According to r2SCAN+rVV10, a free-standing (001) film of 6 cation layers cut from monoclinic (P21/c) ZrO2 (2×1 cell, bare, doped with 2 In for Zr and 1 O vacancy per 54 Å² cell, dopants in the outermost cation layer) (remark: not checked against measurements) has a mean In ECoN of 4.3, an average In bond length of 2.079 Å, an average net Bader charge per In atom of 1.89 e, a shortest In–In distance of 3.83 Å, a min. V_O–In spacing of 2.32 Å and a mean change of the bond vectors well away from the dopants of 0.03 Å.